Computed values

According to G0W0 from r²SCAN, with spin-orbit coupling where it matters, at 300 K, Sn₂CaO₅ (Cmcm) has a G0W0 hole density-of-states effective mass of 6.31 m_0.
According to G0W0 from r²SCAN, with spin-orbit coupling where it matters, at 300 K, geikielite (magnesium metatitanate) has a G0W0 hole density-of-states effective mass of 15.97 m_0.
At the G0W0 from r²SCAN, with spin-orbit coupling where it matters, at 300 K level, In₂GeS (I4̄2d) shows a G0W0 hole density-of-states effective mass of 1.72 m_0.